Simulation summary

When Ti3RuTe6 (space group R-3) is calculated with r2SCAN, the density of states at the Fermi level with spin-orbit coupling is 0.37 per eV per atom.
When Y5Sb3S (space group P63/mcm, no. 193) is calculated with r²SCAN+rVV10, the density of states at the Fermi level with spin-orbit coupling is 0.56 per eV per atom.
We ran r2SCAN on TaCrGa (space group Imma, no. 74) and found that its density of states at the Fermi level with spin-orbit coupling is 0.60 per eV per atom.
We ran r2SCAN on Th7Co3 (space group P63mc, no. 186) and found that its density of states at the Fermi level with spin-orbit coupling is 1.11 per eV per atom.
When ScMg3Pt4 (space group Pmma) is calculated with r2SCAN, the density of states at the Fermi level with spin-orbit coupling is 0.33 per eV per atom and the atomisation energy per atom including spin-orbit effects is 4.70 eV atom⁻¹.
We ran r2SCAN on Pd8SnGe2 (space group Immm, no. 71) and found that its density of states at the Fermi level with spin-orbit coupling is 0.28 per eV per atom.
When ScCuAuIn (space group F-43m, no. 216) is calculated with r2SCAN, the density of states at the Fermi level with spin-orbit coupling is 0.39 per eV per atom.
We ran r2SCAN on Ti3Rh4Au (space group R-3m, no. 166) and found that its density of states at the Fermi level with spin-orbit coupling is 0.61 per eV per atom.
When Y5Zn2Sn (space group I4/mcm, no. 140) is calculated with r2SCAN, the density of states at the Fermi level with spin-orbit coupling is 0.55 per eV per atom.
We ran r2SCAN on Ta2PtAl (space group P4mm, no. 99) and found that its density of states at the Fermi level with spin-orbit coupling is 0.42 per eV per atom and its atomisation energy per atom including spin-orbit effects is 6.46 eV atom⁻¹.
When CuHg2Pt2O6 (space group C2/m, no. 12) is calculated with r2SCAN, the density of states at the Fermi level with spin-orbit coupling is 0.12 per eV per atom.
We ran r2SCAN on Ru3Pt (space group P-6m2, no. 187) and found that its density of states at the Fermi level with spin-orbit coupling is 0.77 per eV per atom and its atomisation energy per atom including spin-orbit effects is 5.86 eV atom⁻¹.
When Ni2VTeSe2 (space group P21/m, no. 11) is calculated with r²SCAN+rVV10, the density of states at the Fermi level with spin-orbit coupling is 0.45 per eV per atom.
We ran r2SCAN on Sr3PtAl3Ge2 (space group P-62m, no. 189) and found that its density of states at the Fermi level with spin-orbit coupling is 0.39 per eV per atom.
We ran r²SCAN+rVV10 on SrHf4S8 (space group C2/m, no. 12) and found that its density of states at the Fermi level with spin-orbit coupling is 0.33 per eV per atom.
When Ti5AuZn6 (space group Immm, no. 71) is calculated with r2SCAN, the density of states at the Fermi level with spin-orbit coupling is 0.39 per eV per atom.